Calculated properties

Calculations on intermetallic Mo3Sn in Pm-3n (constrained to the Cr3Sn lattice) with v2-sregTM yield a density of states N(E) averaged over approximately E_F ± 0.2 eV of 0.385 states/eV per atom.
With DFT-PBEsol, we obtain for LiGe2 (lithium germanide) in R-3m a density of states N(E) averaged over approximately E_F ± 0.2 eV of 0.340 states/eV per atom, an average Fermi velocity of 7.543 10⁵ m/s, a Hill-averaged shear modulus G_H of 26.28 GPa, a Hill Young's modulus E_H of 62.78 GPa, a second-order elastic constant C11 of 92.21 GPa and a second-order elastic constant C12 of 30.57 GPa.
Calculations on AlCuOSe in P4/nmm (pressurized to 1 GPa) with TPSS yield a density of states N(E) averaged over approximately E_F ± 0.2 eV of 0.223 states/eV per atom.
With DFT (r2SCAN), we obtain for BiLa4As2Te in P2/m a density of states N(E) averaged over approximately E_F ± 0.2 eV of 0.328 states/eV per atom, a Hill-averaged shear modulus G_H of 36.17 GPa, a Hill Young's modulus E_H of 90.81 GPa, a Voigt-Reuss-Hill Poisson ratio ν_VRH of 0.255, a v_L (polycrystal) of 4.068 km/s and an isotropic aggregate V_S of 2.332 km/s.
Calculations on FeTi2Si2 (iron titanium silicide) in C2/m with mBEEF yield a density of states N(E) averaged over approximately E_F ± 0.2 eV of 0.494 states/eV per atom.
With vdW-DF, we obtain for CaCu3PdZn2 in Fmm2 (remark: doubtful) a density of states N(E) averaged over approximately E_F ± 0.2 eV of 0.350 states/eV per atom.
Calculations on intermetallic Co2MnAl4 in I4mm with HSE03 (remark: not the ground state; doubtful) yield a density of states N(E) averaged over approximately E_F ± 0.2 eV of 0.489 states/eV per atom.
Calculations on TiTa3C2Ge2 in P3m1 with DFT-PBEsol yield a density of states N(E) averaged over approximately E_F ± 0.2 eV of 0.441 states/eV per atom, a Hill-averaged shear modulus G_H of 97.09 GPa, a Hill Young's modulus E_H of 251.9 GPa, a second-order elastic constant C11 of 287.5 GPa, a second-order elastic constant C12 of 148.7 GPa and a second-order elastic constant C13 of 173.5 GPa.
With MS1, we obtain for intermetallic Ca2PtPdPb4 in Amm2 (constrained to the Ba2PtPdPb4 lattice) a density of states N(E) averaged over approximately E_F ± 0.2 eV of 0.440 states/eV per atom.
With r2SCAN+rVV10, we obtain for intermetallic Pt4Cd3Al in I4/mmm a density of states N(E) averaged over approximately E_F ± 0.2 eV of 0.208 states/eV per atom.
With r2SCAN+rVV10, we obtain for intermetallic LaZr2Ir2 in I4/mmm a density of states N(E) averaged over approximately E_F ± 0.2 eV of 0.743 states/eV per atom.
Calculations on IrB (iridium boride) in Cmcm with MS2 yield a density of states N(E) averaged over approximately E_F ± 0.2 eV of 0.119 states/eV per atom.
With hybrid DFT (HSE06), we obtain for CaCo2AsP in I4mm a density of states N(E) averaged over approximately E_F ± 0.2 eV of 0.282 states/eV per atom, a degree of spin polarisation around E_F of 9.76 % and a maximum site-projected spin moment of 0.999 Bohr magnetons.
Calculations on intermetallic MnPt7 in I4/mmm (+0.5% strain applied along the [110] axis) with DFT-PBEsol yield a density of states N(E) averaged over approximately E_F ± 0.2 eV of 1.138 states/eV per atom, a degree of spin polarisation around E_F of 23.11 %, a maximum site-projected spin moment of 3.641 Bohr magnetons, an E_strain of 0.280 meV per atom and a uniaxial normal stress (compression negative) of 1.277 GPa.
Calculations on intermetallic Pd2AuAgSn4 in P-3m1 (constrained to the Pd2AuCuSn4 lattice) with LDA (VWN) yield a density of states N(E) averaged over approximately E_F ± 0.2 eV of 0.385 states/eV per atom.
With DFT (LDA), we obtain for NiAg5 in Cmmm a density of states N(E) averaged over approximately E_F ± 0.2 eV of 0.380 states/eV per atom.
Calculations on BaYAs (barium yttrium arsenide) in I4/mmm with DFT (r2SCAN) yield a density of states N(E) averaged over approximately E_F ± 0.2 eV of 1.164 states/eV per atom.
With HSEsol, we obtain for intermetallic Co3NiAl2 in Cm ((100)-plane biaxial strain: +1.6%) a density of states N(E) averaged over approximately E_F ± 0.2 eV of 0.257 states/eV per atom, a degree of spin polarisation around E_F of -15.77 % and a maximum site-projected spin moment of 1.786 Bohr magnetons.
With DFT (LDA), we obtain for PtPd5 in P-62m (on the lattice of PtAg5) a density of states N(E) averaged over approximately E_F ± 0.2 eV of 2.658 states/eV per atom.
Calculations on intermetallic Ag2In3Sn in C2/m with AM05 yield a density of states N(E) averaged over approximately E_F ± 0.2 eV of 0.422 states/eV per atom.
Calculations on CoPd2NiSi4 (cobalt palladium nickel silicide) in Pm with DFT (r2SCAN) yield a density of states N(E) averaged over approximately E_F ± 0.2 eV of 0.251 states/eV per atom.
With DFT-PBEsol, we obtain for Ga2PdCo2IrMn2 in P-4m2 (pressurized to 2 GPa) a density of states N(E) averaged over approximately E_F ± 0.2 eV of 0.393 states/eV per atom, a degree of spin polarisation around E_F of 57.99 % and a maximum site-projected spin moment of 3.111 Bohr magnetons.
With DFT (LDA), we obtain for MoZrN2 (molybdenum zirconium nitride) in P-6m2 a density of states N(E) averaged over approximately E_F ± 0.2 eV of 0.467 states/eV per atom.
With DFT (r2SCAN), we obtain for MoNbGe2 (molybdenum niobium germanide) in P-6m2 (pressurized to 5 GPa) a density of states N(E) averaged over approximately E_F ± 0.2 eV of 1.275 states/eV per atom and an average Fermi velocity of 2.721 10⁵ m/s.
With DFT (LDA), we obtain for C40 VSi2 in P6222 (-0.5% biaxial strain in the (11-20) plane) a density of states N(E) averaged over approximately E_F ± 0.2 eV of 0.578 states/eV per atom.
Calculations on intermetallic CrFeIr2 in Pmmm with DFT-PBEsol yield a density of states N(E) averaged over approximately E_F ± 0.2 eV of 1.003 states/eV per atom, an average Fermi velocity of 3.376 10⁵ m/s, a degree of spin polarisation around E_F of -1.68 %, a Hill-averaged shear modulus G_H of 171.5 GPa, a Hill Young's modulus E_H of 427.2 GPa and a maximum site-projected spin moment of 2.291 Bohr magnetons.
With WC, we obtain for intermetallic Lu3PdNi2 in P4/mmm ((100)-plane biaxial strain: +1%) a density of states N(E) averaged over approximately E_F ± 0.2 eV of 0.625 states/eV per atom.
With DFT-PBEsol, we obtain for Ge3Si4C3 in R3m (remark: doubtful) a density of states N(E) averaged over approximately E_F ± 0.2 eV of 0.172 states/eV per atom.
Calculations on intermetallic W5Mo in C2/m ((100)-plane biaxial strain: +3.6%) with optB88-vdW yield a density of states N(E) averaged over approximately E_F ± 0.2 eV of 0.543 states/eV per atom.
With rev-vdW-DF2, we obtain for TiMnTe4 (titanium manganese telluride) in C2/m a density of states N(E) averaged over approximately E_F ± 0.2 eV of 0.634 states/eV per atom, a degree of spin polarisation around E_F of 3.53 % and a maximum site-projected spin moment of 2.920 Bohr magnetons.
With DFT (LDA), we obtain for Ag2CdSTe in P3m1 (on the lattice of Na2CdSTe) a density of states N(E) averaged over approximately E_F ± 0.2 eV of 0.077 states/eV per atom.
With hybrid DFT (HSE06), we obtain for ZrHfSi (zirconium hafnium silicide) in I4/mmm a density of states N(E) averaged over approximately E_F ± 0.2 eV of 0.531 states/eV per atom.